compound, space group, case, functional, result
ScPt3, Pm-3m, element: Sc, "a learned potential, harmonic, on a structure that the potential relaxed and DFT didn't", "minimum optical mode frequency at Γ from a machine-learning force field (MLFF, imaginary modes negative) 129 1/cm; highest zone-centre mode wavenumber from an ML force field neglecting LO/TO splitting 245 1/cm; minimum phonon frequency over cell-doubling q-points with a machine-learned interatomic potential (negative values denote imaginary frequencies) 93 1/cm; most negative phonon frequency (MLIP, 0 if no imaginary modes) 0 1/cm; maximum phonon frequency (machine-learning potential) 276 1/cm; mean phonon frequency ⟨ω⟩ (MLIP) 155 1/cm"
BeCu₂GeSe₄, I4̄2m, -, "a learned potential, harmonic, on a structure that the potential relaxed and DFT didn't", "minimum optical mode frequency at Γ from a machine-learning force field (MLFF, imaginary modes negative) 76 1/cm; highest zone-centre mode wavenumber from an ML force field neglecting LO/TO splitting 524 1/cm; minimum phonon frequency over cell-doubling q-points with a machine-learned interatomic potential (negative values denote imaginary frequencies) 49 1/cm; most negative phonon frequency (MLIP, 0 if no imaginary modes) 0 1/cm; maximum phonon frequency (machine-learning potential) 533 1/cm; mean phonon frequency ⟨ω⟩ (MLIP) 200 1/cm"
Os₃Sc₂Ge, P6₃/mmc, element: Ge, "a learned potential, harmonic, on a structure that the potential relaxed and DFT didn't", "minimum optical mode frequency at Γ from a machine-learning force field (MLFF, imaginary modes negative) 63 1/cm; highest zone-centre mode wavenumber from an ML force field neglecting LO/TO splitting 292 1/cm; minimum phonon frequency over cell-doubling q-points with a machine-learned interatomic potential (negative values denote imaginary frequencies) 42 1/cm; most negative phonon frequency (MLIP, 0 if no imaginary modes) 0 1/cm; maximum phonon frequency (machine-learning potential) 292 1/cm; mean phonon frequency ⟨ω⟩ (MLIP) 154 1/cm"
trifluorosulfonium tetrafluoroborate, R3m, -, "a learned potential, harmonic, on a structure that the potential relaxed and DFT didn't", "minimum optical mode frequency at Γ from a machine-learning force field (MLFF, imaginary modes negative) 18 1/cm; highest zone-centre mode wavenumber from an ML force field neglecting LO/TO splitting 1146 1/cm; minimum phonon frequency over cell-doubling q-points with a machine-learned interatomic potential (negative values denote imaginary frequencies) 22 1/cm; most negative phonon frequency (MLIP, 0 if no imaginary modes) 0 1/cm; maximum phonon frequency (machine-learning potential) 1208 1/cm; mean phonon frequency ⟨ω⟩ (MLIP) 438 1/cm"
Cd₅Ag₆La, I4₁/a, element: La, "a learned potential, harmonic, on a structure that the potential relaxed and DFT didn't", "minimum optical mode frequency at Γ from a machine-learning force field (MLFF, imaginary modes negative) 35 1/cm; highest zone-centre mode wavenumber from an ML force field neglecting LO/TO splitting 179 1/cm; minimum phonon frequency over cell-doubling q-points with a machine-learned interatomic potential (negative values denote imaginary frequencies) 14 1/cm; most negative phonon frequency (MLIP, 0 if no imaginary modes) 0 1/cm; maximum phonon frequency (machine-learning potential) 181 1/cm; mean phonon frequency ⟨ω⟩ (MLIP) 101 1/cm"
Ga₄Zn₂Ba₃, Cmmm, -, "a learned potential, harmonic, on a structure that the potential relaxed and DFT didn't", "minimum optical mode frequency at Γ from a machine-learning force field (MLFF, imaginary modes negative) 66 1/cm; highest zone-centre mode wavenumber from an ML force field neglecting LO/TO splitting 179 1/cm; minimum phonon frequency over cell-doubling q-points with a machine-learned interatomic potential (negative values denote imaginary frequencies) 39 1/cm; most negative phonon frequency (MLIP, 0 if no imaginary modes) 0 1/cm; maximum phonon frequency (machine-learning potential) 184 1/cm; mean phonon frequency ⟨ω⟩ (MLIP) 98 1/cm"
AlMn₂Na₅F₁₂, P2₁/c, -, "a learned potential, harmonic, on a structure that the potential relaxed and DFT didn't", "minimum optical mode frequency at Γ from a machine-learning force field (MLFF, imaginary modes negative) 50 1/cm; highest zone-centre mode wavenumber from an ML force field neglecting LO/TO splitting 637 1/cm; minimum phonon frequency over cell-doubling q-points with a machine-learned interatomic potential (negative values denote imaginary frequencies) 48 1/cm; most negative phonon frequency (MLIP, 0 if no imaginary modes) 0 1/cm; maximum phonon frequency (machine-learning potential) 657 1/cm; mean phonon frequency ⟨ω⟩ (MLIP) 261 1/cm"
PdNi₂Sb, I4/mmm, -, "a learned potential, harmonic, on a structure that the potential relaxed and DFT didn't", "minimum optical mode frequency at Γ from a machine-learning force field (MLFF, imaginary modes negative) 85 1/cm; highest zone-centre mode wavenumber from an ML force field neglecting LO/TO splitting 243 1/cm; minimum phonon frequency over cell-doubling q-points with a machine-learned interatomic potential (negative values denote imaginary frequencies) -24 1/cm; most negative phonon frequency (MLIP, 0 if no imaginary modes) -24 1/cm; maximum phonon frequency (machine-learning potential) 250 1/cm"
NSO₄F, P1, -, "a learned potential, harmonic, on a structure that the potential relaxed and DFT didn't", "minimum optical mode frequency at Γ from a machine-learning force field (MLFF, imaginary modes negative) 69 1/cm; highest zone-centre mode wavenumber from an ML force field neglecting LO/TO splitting 2331 1/cm; minimum phonon frequency over cell-doubling q-points with a machine-learned interatomic potential (negative values denote imaginary frequencies) 23 1/cm; maximum phonon frequency (machine-learning potential) 2340 1/cm"
GaV₃C₂, P6₃/mmc, -, "a learned potential, harmonic, on a structure that the potential relaxed and DFT didn't", "minimum optical mode frequency at Γ from a machine-learning force field (MLFF, imaginary modes negative) 84 1/cm; highest zone-centre mode wavenumber from an ML force field neglecting LO/TO splitting 689 1/cm; minimum phonon frequency over cell-doubling q-points with a machine-learned interatomic potential (negative values denote imaginary frequencies) 48 1/cm; most negative phonon frequency (MLIP, 0 if no imaginary modes) 0 1/cm; maximum phonon frequency (machine-learning potential) 715 1/cm; mean phonon frequency ⟨ω⟩ (MLIP) 381 1/cm"
AlGd₂SbO₇, Imma, -, "a learned potential, harmonic, on a structure that the potential relaxed and DFT didn't", "minimum optical mode frequency at Γ from a machine-learning force field (MLFF, imaginary modes negative) -23 1/cm; highest zone-centre mode wavenumber from an ML force field neglecting LO/TO splitting 799 1/cm; minimum phonon frequency over cell-doubling q-points with a machine-learned interatomic potential (negative values denote imaginary frequencies) -17 1/cm; most negative phonon frequency (MLIP, 0 if no imaginary modes) -23 1/cm; maximum phonon frequency (machine-learning potential) 813 1/cm"
PdLi₂H₆, Fm3̄m, element: Li, "a learned potential, harmonic, on a structure that the potential relaxed and DFT didn't", "minimum optical mode frequency at Γ from a machine-learning force field (MLFF, imaginary modes negative) 120 1/cm; highest zone-centre mode wavenumber from an ML force field neglecting LO/TO splitting 2070 1/cm; minimum phonon frequency over cell-doubling q-points with a machine-learned interatomic potential (negative values denote imaginary frequencies) 74 1/cm; most negative phonon frequency (MLIP, 0 if no imaginary modes) 0 1/cm; maximum phonon frequency (machine-learning potential) 2083 1/cm; mean phonon frequency ⟨ω⟩ (MLIP) 793 1/cm"